diamond cubic Si (Fd-3m), Bi on Si's site next to interstitial C, charge +1, Cs symmetry, local vibrational mode: the 3rd highest of 3, mostly of atoms other than the defect's C | RPBE at r2SCAN's lattice | harmonic wavenumber (64-site cell, one k-point): 533 cm-1
a-SiO2 with 4.1 surface OH sites per nm², band of the O-H stretch of weakly hydrogen-bonded OH bonded to Si (the higher in wavenumber of 2 such; one mode per cell) at the reacting site before the step O-H* + O-MoCl4* → (O)2MoCl3* + HCl (earlier: MoCl5 binds at O-H and loses Cl as HCl), cell area 1.5 nm² | rev-vdW-DF2 (remark: such values missed their lab check in r2SCAN+rVV10; one small patch, and a learned potential made the glass) | harmonic wavenumber: 3618 cm-1